Relaxed structures from a DFT study of an ordered monolayer of the thiol C4H10S (R-SH → RS* + H*, R = butyl, H* on a surface anion) on bare GaN(10-10)

They can include metastable forms, forms that only their symmetry keeps from distorting, and reference structures, such as a clean host or a free molecule. Many lattices were held, and may come from another functional. Learned potentials proposed many of the starting structures, and made any amorphous part.

A slab (8 C, 24 Ga, 20 H, 24 N and 2 S atoms), relaxed in rev-vdW-DF2 with the first 24 atoms held:
78
Lattice="8.3763 4.5474 0 -2.4687 4.5474 0 0 0 36" pbc="T T F"
N 0.464 2.475 1
N 3.256 3.991 1
N 6.048 5.507 1
Ga 1.319 0.9 1.248
Ga 4.111 2.416 1.248
Ga 6.903 3.932 1.248
Ga -1.228 2.262 1.797
Ga 1.564 3.777 1.797
Ga 4.356 5.293 1.797
N -2.155 3.97 1.881
N 0.637 5.486 1.881
N 3.429 7.002 1.881
N -0.935 1.723 3.729
N 1.857 3.239 3.729
N 4.649 4.754 3.729
Ga -0.011 0.02 3.779
Ga 2.781 1.536 3.779
Ga 5.573 3.052 3.779
Ga 0.163 3.03 4.622
Ga 2.955 4.546 4.622
N -0.769 4.747 4.649
Ga 5.747 6.062 4.622
N 2.023 6.263 4.649
N 4.815 7.778 4.649
Ga 1.392 0.764 6.512
Ga 4.182 2.279 6.509
N 0.47 2.485 6.504
Ga 6.98 3.791 6.517
N 3.238 3.986 6.49
N 6.054 5.512 6.491
Ga -1.226 2.282 7.424
N -2.16 3.997 7.436
Ga 4.338 5.302 7.386
N 0.622 5.513 7.442
N 3.408 7.017 7.424
Ga 1.555 3.795 7.457
N 4.646 4.722 9.232
Ga 2.773 1.533 9.279
N 1.856 3.247 9.327
N 7.451 6.25 9.307
Ga 3.155 7.592 9.305
Ga 5.872 9.06 9.318
Ga 5.658 6.15 9.99
N -0.756 4.719 10.163
N 2.019 6.247 10.164
N 4.811 7.768 10.207
Ga 0.161 2.999 10.297
Ga 2.988 4.552 10.261
H -0.929 5.081 11.12
H 1.854 6.583 11.128
H 7.443 5.021 11.946
S 3.836 4.3 12.341
S 0.55 2.375 12.443
C 7.619 5.677 12.818
H 1.561 4.982 12.907
H 6.675 6.192 13.062
C 2.536 5.055 13.415
H 4.539 7.592 13.398
H 2.771 6.125 13.54
H -1.76 4.392 13.742
C 8.091 4.812 13.988
C 4.653 8.218 14.303
H 6.118 4.081 14.517
H 2.264 3.27 14.583
C 2.447 4.345 14.76
H -0.142 0.9 14.883
H 0.39 4.936 15.018
H 3.413 4.42 15.295
H 6.126 6.932 15.279
C 5.132 7.366 15.48
C 1.318 4.922 15.619
H 4.438 6.536 15.687
H 1.541 5.977 15.865
H 5.217 7.97 16.398
H 0.815 3.078 16.662
C 1.086 4.12 16.899
H 1.994 4.094 17.525
H 0.273 4.551 17.504

A slab (8 C, 24 Ga, 20 H, 24 N and 2 S atoms), relaxed in rev-vdW-DF2 with the first 24 atoms held:
78
Lattice="8.3763 4.5474 0 -2.4687 4.5474 0 0 0 36" pbc="T T F"
N 0.464 2.475 1
N 3.256 3.991 1
N 6.048 5.507 1
Ga 1.319 0.9 1.248
Ga 4.111 2.416 1.248
Ga 6.903 3.932 1.248
Ga -1.228 2.262 1.797
Ga 1.564 3.777 1.797
Ga 4.356 5.293 1.797
N -2.155 3.97 1.881
N 0.637 5.486 1.881
N 3.429 7.002 1.881
N -0.935 1.723 3.729
N 1.857 3.239 3.729
N 4.649 4.754 3.729
Ga -0.011 0.02 3.779
Ga 2.781 1.536 3.779
Ga 5.573 3.052 3.779
Ga 0.163 3.03 4.622
Ga 2.955 4.546 4.622
N -0.769 4.747 4.649
Ga 5.747 6.062 4.622
N 2.023 6.263 4.649
N 4.815 7.778 4.649
Ga 1.384 0.759 6.521
Ga 4.18 2.28 6.505
N 0.46 2.483 6.525
Ga 6.988 3.797 6.514
N 3.234 3.983 6.477
N 6.069 5.519 6.482
Ga 4.35 5.307 7.352
N 3.411 7.013 7.4
Ga 1.563 3.794 7.45
N -2.165 4.001 7.457
N 0.623 5.511 7.453
Ga 7.135 6.824 7.47
N 4.656 4.723 9.153
Ga 2.776 1.527 9.284
N 1.884 3.255 9.349
Ga 3.177 7.606 9.265
Ga 5.843 9.057 9.35
N 7.425 6.254 9.364
Ga 5.624 6.092 10.147
Ga 3.033 4.591 10.2
N -0.765 4.726 10.182
N 2.03 6.258 10.164
N 4.793 7.763 10.222
Ga 0.173 3.016 10.288
H -0.969 5.054 11.142
H 1.899 6.587 11.132
S 4.475 4.786 12.101
S 0.713 2.486 12.426
H 3.696 6.987 12.743
H 6.666 7.237 12.702
H 1.634 5.57 13.046
C -0.833 2.99 13.303
C 3.75 6.015 13.261
H -0.838 4.091 13.366
C 2.404 5.592 13.841
H 6.511 5.089 14.039
H 4.494 6.11 14.071
H 2.464 4.554 14.215
H -0.131 0.41 14.289
H 4.372 3.014 14.579
H 2.29 1.579 14.738
C -0.921 2.377 14.698
C 7.33 5.4 14.714
C 1.947 6.527 14.965
H 6.574 7.369 15.199
H -0.041 2.683 15.294
C 0.586 6.122 15.532
H 2.706 6.525 15.77
H 0.621 5.107 15.963
C 7.085 4.854 16.12
H 4.515 8.304 16.117
H 2.722 2.265 16.323
H 6.159 5.271 16.553
H 7.915 5.113 16.798

A slab (8 C, 24 Ga, 20 H, 24 N and 2 S atoms), relaxed in rev-vdW-DF2 with the first 24 atoms held:
78
Lattice="-8.053 1.5158 0 -0.3234 -6.0632 0 0 0 36" pbc="T T F"
N -2.652 -5.104 1
N -7.912 -2.072 1
N -5.12 -0.557 1
Ga -7.057 -3.647 1.248
Ga -4.265 -2.131 1.248
Ga -1.473 -0.616 1.248
Ga -1.551 -3.802 1.797
Ga -6.812 -0.77 1.797
Ga -4.02 0.746 1.797
N -5.271 -3.609 1.881
N -2.479 -2.093 1.881
N -7.74 0.939 1.881
N -1.259 -4.341 3.729
N -6.519 -1.309 3.729
N -3.727 0.207 3.729
Ga -0.334 -6.043 3.779
Ga -5.595 -3.012 3.779
Ga -2.803 -1.496 3.779
Ga -2.953 -4.549 4.622
N -6.677 -4.348 4.649
N -3.885 -2.832 4.649
Ga -8.214 -1.517 4.622
N -1.093 -1.316 4.649
Ga -5.422 -0.001 4.622
N -2.637 -5.101 6.48
Ga -6.985 -3.783 6.522
Ga -4.199 -2.261 6.505
N -7.916 -2.065 6.521
Ga -1.392 -0.758 6.51
N -5.139 -0.551 6.48
Ga -4.358 -5.283 7.355
N -5.28 -3.564 7.439
N -2.485 -2.096 7.419
Ga -1.553 -3.812 7.459
Ga -6.82 -0.747 7.457
N -7.765 0.967 7.451
Ga -2.795 -1.511 9.228
N -3.712 0.185 9.15
Ga -8.325 -4.527 9.339
Ga -5.647 -3.041 9.327
N -6.504 -1.295 9.339
N -1.275 -4.35 9.375
Ga -5.4 0.12 10.134
Ga -3.026 -4.594 10.197
N -6.674 -4.343 10.227
N -3.873 -2.839 10.173
N -1.103 -1.331 10.163
Ga -8.193 -1.531 10.327
H -4.035 -2.513 11.137
H -1.295 -1.012 11.123
S -3.671 0.303 12.08
S -7.811 -1.908 12.524
H -5.45 -3.915 12.615
H -7.525 0.525 12.622
H -3.053 -3.117 13.131
H -1.11 -1.474 13.146
C -4.724 -4.504 13.201
C -8.091 -0.215 13.215
H -5.293 -5.081 13.949
C -3.692 -3.616 13.887
H -5.064 -1.971 14.108
H -3.005 -4.23 14.497
H -7.548 -4.094 14.613
H -2.793 -1.079 14.739
C -7.652 -0.151 14.675
C -4.387 -2.56 14.753
H -6.602 -0.486 14.756
H -0.786 0.07 15.197
H -0.194 -2.382 15.275
C -7.783 1.262 15.252
H -5.036 -3.066 15.493
C -3.407 -1.633 15.468
H -2.725 -2.198 16.126
H -3.936 -0.893 16.092
C -7.287 1.355 16.694
H -6.227 1.06 16.768
H -7.7 -3.682 17.086
H -7.862 0.689 17.359

A slab (4 C, 16 Ga, 10 H, 16 N and 1 S atoms), relaxed in rev-vdW-DF2 with the first 16 atoms held:
47
Lattice="5.5842 3.0316 0 -2.4687 4.5474 0 0 0 36" pbc="T T F"
N 0.464 2.475 1
N 3.256 3.991 1
Ga 1.319 0.9 1.248
Ga 4.111 2.416 1.248
Ga -1.228 2.262 1.797
Ga 1.564 3.777 1.797
N -2.155 3.97 1.881
N 0.637 5.486 1.881
N -0.935 1.723 3.729
N 1.857 3.239 3.729
Ga -0.011 0.02 3.779
Ga 2.781 1.536 3.779
Ga 0.163 3.03 4.622
Ga 2.955 4.546 4.622
N -0.769 4.747 4.649
N 2.023 6.263 4.649
Ga 1.395 0.759 6.519
Ga 4.187 2.277 6.514
N 0.461 2.478 6.499
N 3.255 3.992 6.49
Ga 1.564 3.8 7.411
Ga 4.335 5.307 7.413
N 0.63 5.512 7.436
N 3.409 7.024 7.436
Ga 0.034 0.018 9.321
N 1.879 3.224 9.287
N 4.638 4.732 9.289
Ga 0.293 6.035 9.321
Ga 0.099 3.147 9.963
N -0.771 4.745 10.213
N 2.036 6.244 10.16
Ga 2.95 4.526 10.277
H 1.858 6.574 11.126
H 0.411 1.726 12.16
H -1.727 3.247 12.389
S 3.189 3.923 12.426
C 4.105 5.413 13.025
C 0.028 2.165 13.11
H 0.53 3.139 13.237
H -0.126 5.218 13.386
H 3.697 5.629 14.026
H -0.101 0.276 14.137
C 0.427 1.237 14.259
C -0.534 5.559 14.352
H 2.462 1.943 14.612
H -0.287 4.804 15.116
H 0.053 1.678 15.203

A slab (4 C, 16 Ga, 10 H, 16 N and 1 S atoms), relaxed in rev-vdW-DF2 with the first 16 atoms held:
47
Lattice="5.5842 3.0316 0 -2.4687 4.5474 0 0 0 36" pbc="T T F"
N 0.464 2.475 1
N 3.256 3.991 1
Ga 1.319 0.9 1.248
Ga 4.111 2.416 1.248
Ga -1.228 2.262 1.797
Ga 1.564 3.777 1.797
N -2.155 3.97 1.881
N 0.637 5.486 1.881
N -0.935 1.723 3.729
N 1.857 3.239 3.729
Ga -0.011 0.02 3.779
Ga 2.781 1.536 3.779
Ga 0.163 3.03 4.622
Ga 2.955 4.546 4.622
N -0.769 4.747 4.649
N 2.023 6.263 4.649
Ga 1.396 0.761 6.518
Ga 4.184 2.276 6.512
N 0.463 2.481 6.503
N 3.255 3.991 6.489
Ga 1.567 3.805 7.416
Ga 4.334 5.305 7.41
N 0.629 5.516 7.437
N 3.408 7.022 7.43
N 1.89 3.239 9.298
Ga -2.437 4.558 9.31
N 4.644 4.731 9.287
Ga 0.294 6.046 9.325
Ga 0.102 3.154 9.942
N -0.772 4.744 10.199
N 2.035 6.243 10.16
Ga 2.974 4.542 10.3
H 1.834 6.568 11.124
H 0.059 1.191 11.859
S 3.281 3.917 12.446
C -0.556 1.398 12.754
H -0.528 2.482 12.965
H -0.417 5.18 13.15
H 2.991 7.102 13.727
C 0.034 0.602 13.918
C 1.53 0.881 14.093
H 1.692 1.962 14.25
H 5.069 3.871 14.848
H -0.496 3.558 15.133
C -0.327 4.642 15.252
H 0.761 4.805 15.314
H -0.772 4.941 16.215

A slab (4 C, 16 Ga, 10 H, 16 N and 1 S atoms), relaxed in rev-vdW-DF2 with the first 16 atoms held:
47
Lattice="0.3234 6.0632 0 -5.2608 3.0316 0 0 0 36" pbc="T T F"
N -4.797 5.507 1
N -2.005 7.022 1
Ga -3.942 3.932 1.248
Ga -1.15 5.448 1.248
Ga -1.228 2.262 1.797
Ga -3.697 6.809 1.797
N -2.155 3.97 1.881
N -4.624 8.518 1.881
N -0.935 1.723 3.729
N -3.404 6.27 3.729
Ga -0.011 0.02 3.779
Ga -2.48 4.567 3.779
N -3.561 3.231 4.649
N -0.769 4.747 4.649
Ga -5.098 6.062 4.622
Ga -2.306 7.578 4.622
Ga -3.869 3.8 6.512
Ga -1.073 5.306 6.518
N -4.814 5.508 6.493
N -1.993 7.03 6.493
N -2.168 3.973 7.424
Ga -3.71 6.838 7.375
N -4.637 8.564 7.444
Ga -1.235 2.27 7.459
N -3.392 6.241 9.172
Ga -2.416 4.556 9.285
Ga 0.274 6.048 9.332
N -0.936 1.724 9.418
N -3.546 3.216 10.175
N -0.786 4.763 10.217
Ga -5.076 6.204 10.154
Ga -2.377 7.519 10.216
H -3.695 3.544 11.139
S -3.406 6.427 12.122
H -4.834 8.338 12.519
H -2.736 2.988 13.069
C -4.149 7.75 13.155
C -3.411 2.552 13.831
H -4.765 7.234 13.912
H -4.655 4.311 13.99
H -2.774 1.919 14.476
H -2.29 4.994 14.573
C -4.029 3.687 14.655
C -2.967 4.558 15.326
H -4.709 3.261 15.417
H -3.421 5.391 15.888
H -2.359 3.97 16.033

A slab (8 C, 40 Ga, 20 H, 40 N and 2 S atoms), relaxed in rev-vdW-DF2 with the first 40 atoms held:
110
Lattice="-2.1454 10.6106 0 -8.053 1.5158 0 0 0 36" pbc="T T F"
N -2.328 0.959 1
N -7.589 3.991 1
N -4.797 5.507 1
N -2.005 7.022 1
N -7.266 10.054 1
Ga -6.734 2.416 1.248
Ga -3.942 3.932 1.248
Ga -1.15 5.448 1.248
Ga -6.411 8.479 1.248
Ga -3.619 9.995 1.248
Ga -1.228 2.262 1.797
Ga -6.489 5.293 1.797
Ga -3.697 6.809 1.797
Ga -8.957 9.841 1.797
Ga -6.165 11.357 1.797
N -4.948 2.455 1.881
N -2.155 3.97 1.881
N -7.416 7.002 1.881
N -4.624 8.518 1.881
N -9.885 11.549 1.881
N -0.935 1.723 3.729
N -6.196 4.754 3.729
N -3.404 6.27 3.729
N -8.665 9.302 3.729
N -5.873 10.818 3.729
Ga -0.011 0.02 3.779
Ga -5.272 3.052 3.779
Ga -2.48 4.567 3.779
Ga -7.74 7.599 3.779
Ga -4.948 9.115 3.779
Ga -2.63 1.514 4.622
N -6.354 1.715 4.649
N -3.561 3.231 4.649
Ga -7.89 4.546 4.622
Ga -5.098 6.062 4.622
N -8.822 6.263 4.649
Ga -2.306 7.578 4.622
N -6.03 7.778 4.649
N -3.238 9.294 4.649
Ga -7.567 10.609 4.622
N -2.342 0.968 6.52
Ga -6.656 2.279 6.514
Ga -3.861 3.786 6.528
N -7.591 3.99 6.49
Ga -1.081 5.311 6.51
N -4.785 5.511 6.513
N -2.018 7.02 6.478
Ga -6.324 8.334 6.52
Ga -3.551 9.857 6.524
N -7.254 10.054 6.474
Ga -1.229 2.292 7.419
Ga -6.499 5.298 7.406
Ga -3.695 6.85 7.435
N -7.431 7.002 7.407
Ga -8.971 9.869 7.355
Ga -6.196 11.352 7.439
N -9.893 11.588 7.422
N -4.966 2.469 7.456
N -2.164 4.007 7.456
N -4.642 8.553 7.452
N -8.653 9.276 9.14
N -0.915 1.724 9.299
Ga -5.217 3.037 9.342
Ga -2.502 4.533 9.347
N -6.186 4.727 9.29
Ga -7.694 7.597 9.261
Ga -2.199 10.578 9.305
N -3.361 6.276 9.366
Ga -4.914 9.079 9.407
N -5.919 10.776 9.38
Ga -2.7 1.625 9.979
Ga -5.171 6.197 9.98
N -6.351 1.686 10.188
N -3.556 3.232 10.244
N -8.803 6.255 10.16
Ga -2.268 7.712 10.161
N -6.058 7.781 10.2
N -3.233 9.311 10.22
Ga -7.673 10.537 10.218
Ga -7.866 4.545 10.266
H -6.563 2.012 11.147
H -8.905 6.588 11.13
S -8.752 9.328 12.078
H -1.769 0.819 12.254
S -7.428 4.087 12.436
H -1.694 3.378 12.51
H -2.235 9.618 12.502
H -4.226 8.061 12.691
H -3.236 6.589 12.755
H -3.841 1.946 13.086
C -1.086 2.692 13.125
C -1.766 1.334 13.242
H -5.888 9.985 13.173
C -9.705 10.469 13.158
C -3.687 7.385 13.381
H -8.977 11.066 13.728
C -3.191 1.401 13.797
H -5.46 6.187 13.826
H -1.148 0.682 13.886
H -0.983 3.154 14.12
C -2.576 8.166 14.091
C -5.89 10.614 14.079
C -4.673 6.744 14.357
H -6.921 10.649 14.46
H -3.194 1.998 14.727
H -1.979 7.483 14.722
H -3.043 8.897 14.779
H -5.276 10.099 14.836
H -4.16 6.04 15.034
H -5.164 7.51 14.979

A slab (8 C, 40 Ga, 20 H, 40 N and 2 S atoms), relaxed in rev-vdW-DF2 with the first 40 atoms held:
110
Lattice="-2.1454 10.6106 0 -8.053 1.5158 0 0 0 36" pbc="T T F"
N -2.328 0.959 1
N -7.589 3.991 1
N -4.797 5.507 1
N -2.005 7.022 1
N -7.266 10.054 1
Ga -6.734 2.416 1.248
Ga -3.942 3.932 1.248
Ga -1.15 5.448 1.248
Ga -6.411 8.479 1.248
Ga -3.619 9.995 1.248
Ga -1.228 2.262 1.797
Ga -6.489 5.293 1.797
Ga -3.697 6.809 1.797
Ga -8.957 9.841 1.797
Ga -6.165 11.357 1.797
N -4.948 2.455 1.881
N -2.155 3.97 1.881
N -7.416 7.002 1.881
N -4.624 8.518 1.881
N -9.885 11.549 1.881
N -0.935 1.723 3.729
N -6.196 4.754 3.729
N -3.404 6.27 3.729
N -8.665 9.302 3.729
N -5.873 10.818 3.729
Ga -0.011 0.02 3.779
Ga -5.272 3.052 3.779
Ga -2.48 4.567 3.779
Ga -7.74 7.599 3.779
Ga -4.948 9.115 3.779
Ga -2.63 1.514 4.622
N -6.354 1.715 4.649
N -3.561 3.231 4.649
Ga -7.89 4.546 4.622
Ga -5.098 6.062 4.622
N -8.822 6.263 4.649
Ga -2.306 7.578 4.622
N -6.03 7.778 4.649
N -3.238 9.294 4.649
Ga -7.567 10.609 4.622
N -2.335 0.955 6.497
Ga -6.661 2.283 6.512
Ga -3.863 3.788 6.522
N -7.585 4.003 6.497
Ga -1.076 5.311 6.522
N -4.795 5.506 6.492
N -2.011 7.029 6.508
Ga -6.333 8.34 6.514
Ga -3.541 9.847 6.521
N -7.27 10.052 6.487
Ga -1.245 2.293 7.377
N -4.973 2.476 7.435
N -2.17 4.001 7.436
Ga -6.483 5.328 7.416
Ga -3.718 6.814 7.433
N -7.423 7.037 7.437
N -4.642 8.535 7.437
Ga -8.957 9.863 7.417
Ga -6.195 11.369 7.408
N -9.888 11.578 7.435
N -0.909 1.689 9.284
Ga -5.22 3.059 9.319
N -6.169 4.755 9.294
N -3.425 6.245 9.319
Ga -7.76 7.566 9.323
Ga -4.906 9.104 9.321
N -8.644 9.303 9.306
Ga -2.163 10.571 9.318
N -5.887 10.788 9.272
Ga -2.468 4.543 9.376
Ga -2.702 1.624 9.941
Ga -7.955 4.692 9.934
Ga -2.377 7.692 9.979
N -6.338 1.711 10.17
N -3.554 3.217 10.189
N -8.822 6.272 10.204
N -6.025 7.766 10.161
N -3.24 9.298 10.204
Ga -5.099 6.045 10.332
Ga -7.555 10.598 10.288
H -6.5 1.992 11.148
H -6.176 8.085 11.135
H -2.379 0.473 11.841
H -2.639 5.053 12.044
H -8.154 3.081 12.11
H -2.831 6.795 12.42
H -4.475 1.838 12.517
S -4.956 5.606 12.533
S -7.286 10.078 12.467
C -3.136 5.767 12.718
H -2.19 2.84 12.791
C -2.645 0.731 12.898
C -4.152 0.92 13.039
C -8.39 3.289 13.173
C -1.844 1.953 13.354
H -4.47 10.433 13.441
H -7.824 4.182 13.477
H -8.759 6.461 13.47
H -8.008 2.427 13.747
H -8.87 8.126 14.027
H -4.411 1.049 14.103
C -2.679 5.512 14.149
C -1.152 5.583 14.255
H -2.069 2.156 14.416
H -3.034 4.514 14.462
H -3.147 6.242 14.835
C -8.678 6.677 15.625
H -7.58 6.736 15.665
H -0.917 4.124 15.861
H -9.081 7.323 16.423

A slab (8 C, 40 Ga, 20 H, 40 N and 2 S atoms), relaxed in rev-vdW-DF2 with the first 40 atoms held:
110
Lattice="-2.1454 10.6106 0 -8.053 1.5158 0 0 0 36" pbc="T T F"
N -2.328 0.959 1
N -7.589 3.991 1
N -4.797 5.507 1
N -2.005 7.022 1
N -7.266 10.054 1
Ga -6.734 2.416 1.248
Ga -3.942 3.932 1.248
Ga -1.15 5.448 1.248
Ga -6.411 8.479 1.248
Ga -3.619 9.995 1.248
Ga -1.228 2.262 1.797
Ga -6.489 5.293 1.797
Ga -3.697 6.809 1.797
Ga -8.957 9.841 1.797
Ga -6.165 11.357 1.797
N -4.948 2.455 1.881
N -2.155 3.97 1.881
N -7.416 7.002 1.881
N -4.624 8.518 1.881
N -9.885 11.549 1.881
N -0.935 1.723 3.729
N -6.196 4.754 3.729
N -3.404 6.27 3.729
N -8.665 9.302 3.729
N -5.873 10.818 3.729
Ga -0.011 0.02 3.779
Ga -5.272 3.052 3.779
Ga -2.48 4.567 3.779
Ga -7.74 7.599 3.779
Ga -4.948 9.115 3.779
Ga -2.63 1.514 4.622
N -6.354 1.715 4.649
N -3.561 3.231 4.649
Ga -7.89 4.546 4.622
Ga -5.098 6.062 4.622
N -8.822 6.263 4.649
Ga -2.306 7.578 4.622
N -6.03 7.778 4.649
N -3.238 9.294 4.649
Ga -7.567 10.609 4.622
N -2.357 0.957 6.498
Ga -6.652 2.277 6.511
Ga -3.868 3.786 6.528
N -7.584 3.991 6.478
Ga -1.081 5.313 6.508
N -4.797 5.511 6.532
N -2.017 7.022 6.481
Ga -6.32 8.339 6.522
Ga -3.555 9.856 6.521
N -7.239 10.064 6.488
Ga -1.247 2.283 7.367
N -2.165 4.008 7.437
Ga -6.514 5.289 7.424
Ga -3.697 6.858 7.437
N -7.429 7.002 7.414
Ga -8.957 9.866 7.353
N -9.886 11.573 7.403
N -4.97 2.472 7.466
N -4.645 8.559 7.466
Ga -6.176 11.361 7.487
N -8.635 9.283 9.149
N -0.93 1.698 9.165
Ga -2.521 4.522 9.32
Ga -7.681 7.605 9.262
Ga -2.201 10.575 9.264
Ga -5.2 3.027 9.356
N -6.229 4.705 9.374
N -3.363 6.275 9.361
Ga -4.913 9.097 9.432
N -5.882 10.814 9.445
Ga -5.172 6.189 9.984
Ga -2.257 7.712 10.147
Ga -2.598 1.628 10.187
N -6.362 1.689 10.193
N -3.556 3.242 10.239
Ga -7.995 4.51 10.189
N -8.806 6.267 10.15
N -6.051 7.777 10.218
N -3.214 9.31 10.209
Ga -7.649 10.545 10.231
H -8.932 6.607 11.114
H -6.564 1.984 11.159
S -0.97 1.948 12.143
S -8.757 9.355 12.115
H -2.116 4.069 12.322
H -2.05 9.822 12.467
H -3.484 7.746 12.661
H -3.697 2.171 12.872
C -1.862 3.279 13.044
C -9.819 10.485 13.101
H -4.208 4.588 13.254
H -4.281 9.982 13.398
C -3.032 8.238 13.544
C -3.162 2.75 13.647
H -5.834 8.03 13.572
H -5.965 2.861 13.762
H -1.187 3.69 13.812
H -9.232 10.843 13.962
C -4.074 3.892 14.104
C -4.077 9.185 14.137
H -2.782 7.434 14.261
H -2.95 2.058 14.482
C -5.377 8.458 14.481
C -5.441 3.395 14.574
H -6.087 4.229 14.891
H -3.582 4.47 14.908
H -6.113 9.144 14.931
H -3.665 9.684 15.034
H -5.199 7.639 15.197
H -5.347 2.7 15.424

A slab (8 C, 40 Ga, 20 H, 40 N and 2 S atoms), relaxed in rev-vdW-DF2 with the first 40 atoms held:
110
Lattice="-2.1454 10.6106 0 -8.053 1.5158 0 0 0 36" pbc="T T F"
N -2.328 0.959 1
N -7.589 3.991 1
N -4.797 5.507 1
N -2.005 7.022 1
N -7.266 10.054 1
Ga -6.734 2.416 1.248
Ga -3.942 3.932 1.248
Ga -1.15 5.448 1.248
Ga -6.411 8.479 1.248
Ga -3.619 9.995 1.248
Ga -1.228 2.262 1.797
Ga -6.489 5.293 1.797
Ga -3.697 6.809 1.797
Ga -8.957 9.841 1.797
Ga -6.165 11.357 1.797
N -4.948 2.455 1.881
N -2.155 3.97 1.881
N -7.416 7.002 1.881
N -4.624 8.518 1.881
N -9.885 11.549 1.881
N -0.935 1.723 3.729
N -6.196 4.754 3.729
N -3.404 6.27 3.729
N -8.665 9.302 3.729
N -5.873 10.818 3.729
Ga -0.011 0.02 3.779
Ga -5.272 3.052 3.779
Ga -2.48 4.567 3.779
Ga -7.74 7.599 3.779
Ga -4.948 9.115 3.779
Ga -2.63 1.514 4.622
N -6.354 1.715 4.649
N -3.561 3.231 4.649
Ga -7.89 4.546 4.622
Ga -5.098 6.062 4.622
N -8.822 6.263 4.649
Ga -2.306 7.578 4.622
N -6.03 7.778 4.649
N -3.238 9.294 4.649
Ga -7.567 10.609 4.622
N -2.318 0.958 6.475
Ga -6.667 2.278 6.525
Ga -3.865 3.795 6.511
N -7.601 4.001 6.522
N -4.799 5.506 6.487
Ga -9.122 6.818 6.528
N -1.993 7.028 6.512
Ga -6.342 8.345 6.509
Ga -3.532 9.849 6.521
N -7.281 10.053 6.48
Ga -4.033 0.773 7.359
Ga -1.259 2.256 7.436
N -4.956 2.492 7.422
N -2.175 3.982 7.449
Ga -6.487 5.326 7.421
Ga -3.708 6.814 7.403
N -4.64 8.52 7.41
Ga -8.957 9.88 7.439
N -7.422 7.04 7.455
N -9.903 11.583 7.454
N -5.863 10.788 9.147
Ga -5.312 3.003 9.303
Ga -2.43 4.556 9.33
N -6.167 4.762 9.307
N -3.403 6.243 9.276
Ga -7.763 7.566 9.343
Ga -4.899 9.112 9.266
N -0.979 1.676 9.375
N -8.624 9.308 9.375
Ga -10.175 12.106 9.409
Ga -7.957 4.651 9.967
Ga -2.384 7.698 9.993
Ga -2.728 1.44 10.217
N -6.348 1.739 10.219
N -3.555 3.199 10.182
N -8.818 6.257 10.218
N -6.015 7.776 10.178
N -3.264 9.291 10.206
Ga -7.532 10.75 10.164
Ga -5.074 6.073 10.283
H -3.76 3.509 11.146
H -6.139 8.123 11.14
S -5.949 10.877 12.092
H -6.963 4.037 12.318
S -4.401 5.562 12.388
H -7.509 6.451 12.435
H -5.221 2.178 12.523
H -1.396 3.209 12.565
H -9.459 11.394 12.674
H -8.607 9.844 12.755
C -4.69 1.463 13.173
H -1.043 1.561 13.182
C -0.84 2.635 13.327
C -7.396 4.457 13.253
C -7.098 5.956 13.334
C -8.993 10.679 13.375
C -5.628 6.328 13.533
H -5.501 7.423 13.492
H -3.921 1.998 13.751
H -2.816 8.132 13.788
H -6.861 3.922 14.061
C -7.825 11.359 14.095
H -7.658 6.385 14.189
H -1.253 2.927 14.307
C -1.991 8.612 14.337
H -5.285 6.001 14.529
H -7.289 10.626 14.726
H -6.088 1.513 14.785
H -9.61 9.376 15.017
H -2.416 9.419 14.958
